Calculated properties

Q: What does DFT (r2SCAN) give for Hf at the Σ3 (112)[1-10] symmetric tilt grain boundary in fcc Cu (most stable site, one solute atom per 0.63 nm²)?
A: The smallest Hf-Cu spacing around the Hf solute is 2.57 Å, the net atomic charge of the Hf solute (Bader) is 1.66 e and the site volume of the Hf solute from Voronoi tessellation is 14.2 Å^3.

Task: estimate the optB88-vdW on rev-vdW-DF2 geometries result for an ordered monolayer of the thiol C11H24S (R-SH → RS* + ½ H2, R = undecyl) on bare Rh(111) (4.6 molecules per nm², 2 per cell) (remark: not checked against measurements; noisy by about 0.05 eV).
Answer: substrate work function before coating 5.47 eV